MgGeS₂ [R-3m, no. 166] by r2SCAN (remark: doubtful) => CBM effective mass 0.30 m₀
SrHOI [P6₃mc, no. 186] by SCAN+rVV10 => CBM effective mass 0.35 m₀